Calculations on a Ga atom (bonded to 4 O; to 5 O without the defect; 2.50 Å from the defect) at an O vacancy holding two H (charge +2; as one H on metal and a hydroxyl; the missing O was bonded to 2 In, 1 Ga and 1 Zn; nearest metals Zn at 2.0 Å, In at 2.2 Å, In at 2.3 Å, Ga at 2.5 Å and In at 3.4 Å) in a-InGaZnO (In:Ga:Zn = 1:2:1) with HSE06 on r2SCAN geometries (remark: such values missed their lab check; a learned potential made the glass) yield a ⁷¹Ga quadrupolar coupling constant C_Q of 14.2 MHz. Calculations on the aqueous oxidation of the Ge-Ge bond of Ge(OGeH3)2(GeH3)-GeH3 (a cluster model of germanium under its native oxide) by peracetic acid (reactants plus 3 explicit H2O, etchant conc. 1 M, multistep oxidative route) with PBE0-D3(BJ)/SMD//B3LYP-D4 (remark: this method missed its lab check; ωB97M-V's barriers for Ge and SiGe are far above those from measured etch rates) yield a ΔG‡(25 °C, largest rise from reactants or any earlier minimum) of 87.3 kJ/mol and a decadic logarithm of the Eyring–Polanyi rate per bond in s⁻¹ at 25 °C with etchant at 1 mol dm⁻³ of -2.5. With r²SCAN, we obtain for B on C's site next to a vacancy of Si in 4H-SiC (space group P63mc) (on the hexagonal site of Si and the quasi-cubic site of C, net spin 1 μB at charge +2 and 0 μB at charge +1, in a metastable form at charge +1) (remark: it has rearranged away from the named sites; a lower state was found; one charge is never the lowest (negative U); the same atoms are lower as another defect) a mass-weighted lattice relaxation ΔQ between the +2 and +1 charge states of 0.80 amu^½ Å and a maximum atomic displacement between charge states +2 and +1 of 0.07 Å. Calculations on the band of the N-C stretch of CH3 bonded to N (mixed with the C-C stretch of CH3 bonded to C; the lower in wavenumber of 2 such; 3 modes per cell) at the reacting site after the step Hf(NEtMe)4 → Hf(NEtMe)3* + NEtMe* on clean p(2×2)-reconstructed Si(100) surface with asymmetric dimers (cell covering 1.2 square nanometres) with r2SCAN+rVV10 (remark: not checked against measurements; the product may have lower forms) yield an infrared intensity I_⊥ (per cell, field perpendicular to the surface plane) of 18 km/mol. Calculations on Fe_Zr in HZO (HfZrO4) (space group P-1) (ordered alloy) with DD-RSH-CAM (remark: this charge state isn't settled) yield a d_min(Fe–O), q = +4 of 1.88 Å, an off-center distance of the Fe dopant, charge state +4 of 0.38 Å, a d_min(Fe–O), q = +2 of 1.89 Å, an off-center distance of the Fe dopant, charge state +2 of 0.44 Å, a d_min(Fe–O), q = 0 of 2.00 Å and an off-center distance of the Fe dopant, charge state 0 of 0.14 Å. Calculations on Ir_Ru in cubic RuTi (space group Pm-3m) (Δμ_i ≤ 0 and vacancy E_f ≥ 0 as the only bounds on the rich limits, no limits from other compounds) with RPBE on r2SCAN geometries (remark: not checked against measurements) yield a solution energy of Ir under Ru-rich conditions, relative to bulk Ir of -0.40 eV and a solution energy of Ir under Ti-rich conditions, relative to bulk Ir of -1.88 eV. Calculations on loss of one H atom from adsorbed CHOH to the surface, forming COH* and H*, on Al-terminated NiAl(100) with rev-vdW-DF2 (remark: not checked against measurements) yield a ΔE of reaction with adsorbates at infinite separation of 0.37 eV. With HSE06-D3//r2SCAN+rVV10, we obtain for SiH3(NiPr2)(ads) on bare β-phase Si3N4(0001) (undissociated, 0.67 molecules/nm²) (remark: not checked against measurements; the surface is metastable, as it has a lower form; at best metastable, as a reacted form is lower in r2SCAN+rVV10) an electronic adsorption energy ΔE_ads, exothermic negative of -1.99 eV. Calculations on an MFM capacitor at V = 0 (film: Pca21 Hf0.5Zr0.5O2 (001), both electrodes: W (110)) (8 cation planes thick, ordered alloy, bcc W strained to fit the film, abrupt single-domain model, polarization counted from cubic fluorite, with V in place of all the outermost cations and 1/2 O added for each outermost cation at its top interface) with PBEsol with a finer k-mesh on r2SCAN+rVV10 geometries (remark: not checked against measurements; an energy is sensitive to spin) yield an energy difference between the two polarisation directions (upward minus downward) of -0.69 J m⁻². With r2SCAN on HSE06 geometries, we obtain for the V_Al–H_i pair in θ-alumina (space group C2/m) (charge +1, spin 3/2, on the Al site with 4 O at a mean 1.77 Å, about Cs symmetry, nucleus: O with 3 Al at 1.80 to 1.94 Å, 4.76 Å from the atom with the most spin, mean of 2 alike) a ¹⁷O quadrupole coupling constant of -5.56 MHz and an atomic spin population (Voronoi partitioning) of 0.431 electrons. Calculations on the thermal ALD recipe for Ir on Ir(100) (Ir(acac)3 dose, purge, B2H6 dose, purge) (doses: 10 Pa for 2 s then 100 Pa for 10 s, with 5 s purges, acac: acetylacetonate) with a mean-field microkinetic model on rev-vdW-DF2 (worse than guessing on published processes) (remark: this model missed its lab check; the model has no sink for the precursor's carbon, so any that stays limits growth; saturation is unsure, as dense layers rebuild the surface; no growth of Ir, with solid B6O favoured; that may be false, as this functional puts deposition too far uphill) yield a net Ir GPC at 100 °C of 0.00 atoms/nm². Calculations on the S_P–S_P pair in zinc-blende gallium phosphide (net charge +1, spin state S = 1/2, defect symmetry ~C2v) with PBEsol on HSE06 geometries (remark: this charge is never the stable one) yield a spin population summed over all Ga atoms of 0.53 electrons, a spin population summed over all P atoms of 0.30 electrons and a spin population summed over all S atoms of 0.17 electrons. With PBEsol on r2SCAN geometries, we obtain for Ga on Ti's site in amorphous Ti42Si8N50 (mean over sites) (remark: not checked against measurements; a learned potential made the glass; other atoms move most in some hops; only 2 sites gave a value; sites were chosen for an easy hop of the host's atom) an activation energy of the vacancy hop relative to that of Ti itself (difference in barriers minus vacancy binding) of -0.39 eV. With a mean-field microkinetic model on rev-vdW-DF2 (worse than guessing on published processes), we obtain for thermal ALD of NiSi on Ni/Si-terminated NiSi(111) from Ni(dmap)2, then SiH4 (doses: 10 Pa for 2 s then 100 Pa for 10 s, with 5 s purges, dmap: 1-dimethylamino-2-propoxide) (remark: this model missed its lab check; the precursor already loosens a ligand as it lands; the model has no sink for the precursor's carbon, so any that stays limits growth; saturation is unsure, as dense layers rebuild the surface; no growth of NiSi, with solid C favoured; that may be false, as this functional puts deposition too far uphill; not yet steady) a net Ni GPC at 200 °C of 0.018 atoms/nm² and a net Si GPC at 200 °C of 0.033 atoms/nm². With PBEsol (partly with r2SCAN force constants) + T-matrix and Boltzmann transport, we obtain for H_As in zinc-blende indium arsenide (space group F-43m) (1×10²⁰ cm⁻³ neutral defects, hydrogen relaxed off-site into a vacancy–interstitial-like configuration) (remark: the same calculation in r2SCAN missed its lab check; from a small supercell, whose images affect the defect strongly; the host's gap nearly or wholly closes in this functional; rough, as a distortion around the defect is nearly unstable) a lattice thermal conductivity at room temperature with defect scattering from the mass difference only of 18.0 W m-1 K-1 and a lattice thermal conductivity at room temperature with defect scattering from force-constant changes only of 7.94 W m-1 K-1. Calculations on gaseous W(NH2)3Cl2 with ωB97X-D3(BJ) yield an electric dipole moment of 5.92 D. Calculations on sp²-bonded amorphous BN with a single Ir interstitial (0 charge state, average over supercells) with r²SCAN (remark: not checked against measurements; the glass is a bond-switching model; the guest binds to a flaw of the glass in some cells; the glass settles at the lowest site, which raises the barrier; a lower path may be missing) yield a barrier for 10 Å migration out of its deepest site of 2.95 eV. With r2SCAN+rVV10//rev-vdW-DF2, we obtain for the reaction Al(C2H5)3* → Al(C2H5)2* + C2H5* on Al/Rh-terminated RhAl(110) precovered with 3.0 CH2CHCH2 per nm² (1.01 nm² cell) (remark: the same calculation in rev-vdW-DF2 missed its lab check on clean surfaces' barriers; the barrier may be too high, as the path starts above the reactants' lowest state; no saddle was found on the path) a highest energy on the proposed pathway, relative to the vapour-phase reactant of -0.94 eV and a shift in the gas-referenced energy maximum of the proposed path relative to the clean surface of 0.90 eV. Calculations on the reaction Zr(N2H4)* + 4 F* → ZrF4(N2H4)(g) at the added Zr atom (originally bonded to 6 F) on β-ZrF4(100) with one added ZrF4 unit (simulation cell with a 1.54 nm² cross-section parallel to the surface) with rev-vdW-DF2//r2SCAN+rVV10 (remark: not checked against measurements) yield a desorption energy of the volatile etch product of 2.37 eV. With r2SCAN+rVV10, we obtain for a polar o-phase (Pca21) ZrO2 (001) film with 6 layers of metal ions and vacuum on both sides (bulk polarization along c, 1×2 supercell (53 Å²) containing 1 Be in place of Zr in the central layers and 1 O vacancy, with 2 OH⁻ bound to the positive termination and as many H⁺ to the negative) (remark: not checked against measurements) a mean change on doping in the bond vectors of cation layer 1, counted from the polarization's positive face of 0.02 Å, a mean change on doping in the bond vectors of cation layer 2, counted from the polarization's positive face of 0.04 Å, a mean change on doping in the bond vectors of cation layer 3, counted from the polarization's positive face of 0.18 Å, a mean change on doping in the bond vectors of cation layer 4, counted from the polarization's positive face of 0.56 Å, a mean change on doping in the bond vectors of cation layer 5, counted from the polarization's positive face of 0.55 Å and a mean change on doping in the bond vectors of cation layer 6, counted from the polarization's positive face of 0.49 Å. With HSE06 on r2SCAN geometries, we obtain for 4H-SiC:Mn (P63mc, [Mn] = 1.3×10²¹ cm⁻³, 2.78% of Si sites) (neutral dopant in a periodic supercell, quasi-cubic site with 4 C neighbors, undoped r2SCAN lattice parameters, 3m site symmetry, without SOC) (remark: not checked against measurements; another form is close in energy, and other methods may prefer it) a calculated mean position of the lowest impurity band in the majority spin channel within the gap above E_VBM of 1.14 eV, a calculated bottom of the lowest in-gap impurity band (majority spin) above the VBM of 0.88 eV, a calculated majority-spin lowest impurity band in the gap, top above the valence band maximum of 1.86 eV, a lowest in-gap impurity-band filling (majority spin) of 75 %, a fraction on Mn of the lowest majority-spin impurity band in the gap of 42 % and a manganese-neighbour weight of the lowest majority-spin impurity band in the gap of 30 %. Calculations on a surface Ti atom (bonded to 5 N, and to Se of the adsorbate; 0.1 Å below the adsorbate-free surface's top heavy atom) beside intact adsorbed H2Se on clean TiN(100) surface (θ = 0.86 nm⁻²) with RPBE ΔSCF on r2SCAN+rVV10 geometries (remark: its lab check passed, but had no case like this; its calibration, in a metal, may not carry over) yield an E_B(Ti 2p3/2) (E_F = 0, calibrated to one experimental line) of 454.79 eV. Calculations on Be_Al in cubic GaAl3P4 (space group P-43m) (ordered alloy) with DD-RSH-CAM (remark: this method missed its lab check) yield a maximum stable charge state, q_max of 0.00 e and a lowest stable charge state q of -1 e. Calculations on Nb_Ga in monoclinic gallium oxide (charge +1, spin 1/2, on the Ga site with 6 O at a mean 2.00 Å, about Cs symmetry, nucleus: Ga with 4 O at 1.82 to 1.90 Å, 3.38 Å from the atom with the most spin) with PBEsol on HSE06 geometries (remark: the isotropic part lacks core polarization) yield an A_iso(⁶⁹Ga) of 22.8 MHz and a b(⁶⁹Ga) (axial hf term, A∥ = a + 2b) of 0.54 MHz.